Simulation summary

Formula	Symmetry	Case	Method	Result
ordered PtCd₀.₅Zn₀.₅	-	(110)-oriented film, about 8 Å thick	DFT (LDA)	density of electronic states g(E) within roughly 0.2 eV on either side of the Fermi level 0.356 states/eV per atom
protactinium dicarbide (001)	I4/mmm	12.2 Å film	DFT-r2SCAN	E_vac − E_F 4.5 eV
ordered Ta₀.₇₅Nb₀.₂₅AsO₅	Pm	-	HSE06@PBE	calculated energy gap 4.7 eV
ordered Hf₀.₅Zr₀.₅Cl₃	P3̄1m	-	DFT (LDA)	density of electronic states g(E) within roughly 0.4 eV on either side of the Fermi level 0.290 states/eV per atom
ThRu₂Ge₂	I4/mmm	-	rVV10	density of electronic states g(E) within roughly 0.4 eV on either side of the Fermi level 0.474 states/eV per atom
ScBi₂FeO₆	R3	substitutional nickel on the iron site, 1 in 4	DFT-PBE	a-axis length 5.693 Å; c 14.32 Å; mean distance between the dopant and its 6 nearest neighbours 2.025 Å; atomic volume change ΔΩ/Ω_0 -1.314 %
Cs2MgZnF6	Fm-3m	Li substituting for Zn, 1 in 4	DFT-r2SCAN	cell spin magnetic moment 1 μ_B; highest spin magnetic moment among all atomic sites 0.061 μ_B
Pt₄NiSi₅	P3m1	substitutional gold on the platinum site (site 2 of 4), 1 in 12	DFT-PBE	a-axis length 3.800 Å; c 12.89 Å; mean distance between the dopant and its 8 nearest neighbours 2.645 Å; atomic volume change ΔΩ/Ω_0 0.763 %